DFT results

r²SCAN gives Tl2AlF5 [Cmcm] (remark: without LO-TO splitting) an ω_max(Γ) of 610 1/cm. r2SCAN+U gives La2NiMnO6 [C2/m] (remark: has imaginary modes; without LO-TO splitting) an ω_max(Γ) of 666 1/cm.